Simulation summary

compound, symmetry, functional, avg. NN distance at the Nb site (8 neighbors) [Å]
Nb3W6Mo2, C2/m, r²SCAN, 2.771
WNb₁₀, No. 12, r²SCAN, 2.854